Computed values

compound, space group, case, theory, remark, result
21R-CSi, -, "+1.6% biaxial strain in the (0001) plane, other dimensions held", PET-OMat-S (machine-learned potential), -, "energy relative to the unstrained cell 9.245 meV/atom; mean in-plane stress, positive in tension 8.517 GPa"
AlC3Ti2W2, P3m1, +1% uniaxial strain along [0001], PET-OMAD-S (machine-learned potential), -, "energy relative to the unstrained cell 0.981 meV/atom; uniaxial stress, positive in tension 2.720 GPa"
MgO2Zn, R-3m, -2% uniaxial strain along [0001], PET-OMAD-S (machine-learned potential), -, "energy relative to the unstrained cell 3.340 meV/atom; uniaxial stress, positive in tension -5.517 GPa"
MoW7, P-4m2, "+1.6% uniaxial strain along [001], other dimensions held", PET-OMAD-S (machine-learned potential), -, "energy relative to the unstrained cell 6.552 meV/atom; uniaxial stress, positive in tension 8.045 GPa"
CrMo7N8, Cm, -1% biaxial strain in the (001) plane, PET-OMat-S (machine-learned potential), -, "energy relative to the unstrained cell 2.818 meV/atom; mean in-plane stress, positive in tension -4.620 GPa"
wurtzite InSb, -, "+2.4% uniaxial strain along [1-100], other dimensions held", PBE+D3, -, "energy relative to the unstrained cell 4.265 meV/atom; uniaxial stress, positive in tension 1.578 GPa"
GaIn3S2Se2, P3m1, +3% biaxial strain in the (0001) plane, LDA, doubtful: it includes the strain energy of another functional's geometry, energy relative to the unstrained cell 24.36 meV/atom
alpha-GaO4P, P3121, "+2% biaxial strain in the (0001) plane, other dimensions held", GGA-PBE, -, "energy relative to the unstrained cell 1.931 meV/atom; mean in-plane stress, positive in tension 1.509 GPa"